Q: What does GGA-PBEsol give for neutral antisite As on the Al sublattice (As_{Al}) (site 7 of 7) in Al7As2P4Sb in R3m (relative to the pure elements, supercell of 56 atoms)?
A: The formation enthalpy is 2.25 eV.

Task: estimate the rVV10 result for a neutral Se vacancy (V_{Se}) (site 2 of 3) in PdSe6Ta2 in C2/m (relative to the pure elements, supercell of 27 atoms).
Answer: formation enthalpy 2.01 eV

Q: What does SevenNet-0 (machine-learned potential) give for a neutral Hf vacancy in HfTiMo2N2 in Pm (24-atom cell, from the pure elements)?
A: The formation enthalpy is 3.42 eV.

Task: estimate the MACE-MPA-0 (machine-learned potential) result for a neutral O vacancy (site 2 of 3) in HfTi3O8 in Immm (36-atom cell, from the pure elements).
Answer: formation enthalpy 4.18 eV

Task: estimate the r²SCAN result for a neutral native S interstitial (S_{i}) in ordered Cd0.5Zn0.5S0.75Se0.25 in Fmm2 (relative to the pure elements, supercell of 32 atoms).
Answer: formation enthalpy 1.48 eV

Q: What does PET-MAD-S 1.6 (machine-learned potential) give for neutral antisite Nb on the Ti sublattice (Nb_{Ti}) in Nb5Ta2Ti in I4/mmm (relative to the pure elements, supercell of 32 atoms)?
A: The formation enthalpy is -0.09 eV.

Task: estimate the r2SCAN+D4 result for a neutral Ba vacancy (V_{Ba}) in BaS3Sr2 in P-3m1 (relative to the pure elements, supercell of 24 atoms) (remark: doubtful: it includes the strain energy of another functional's geometry).
Answer: formation enthalpy 8.07 eV

Q: What does LDA give for a neutral O interstitial (O_{i}) in Cu3Ni in C2/m (Ni-rich case, periodic cell with 32 atoms) (remark: doubtful: it includes the strain energy of another functional's geometry)?
A: The formation enthalpy is -0.39 eV.

Q: What does PET-MAD-S 1.6 (machine-learned potential) give for a neutral Mg vacancy (V_{Mg}) (site 3 of 4) in Mg4Ni5Sn6 in Cm (relative to the pure elements, supercell of 45 atoms)?
A: The formation enthalpy is 1.94 eV.

Task: estimate the r²SCAN result for neutral antisite Mn on the Fe sublattice (Mn_{Fe}) in AlFeMn2 in F-43m (relative to the pure elements, supercell of 32 atoms).
Answer: formation enthalpy -0.18 eV

Q: What does HSE give for a neutral Ti vacancy (V_{Ti}) (next to 3 C and 2 N) in C3N4Ti8 in C2/m (relative to the pure elements, supercell of 30 atoms) (remark: doubtful: it includes the strain energy of another functional's geometry)?
A: The formation enthalpy is 5.63 eV.

Q: What does r2SCAN+rVV10 give for a neutral In-on-P antisite (site 5 of 5) in In2Al6P5As3 in P3m1 (48-atom cell, from the pure elements)?
A: The formation enthalpy is 4.12 eV.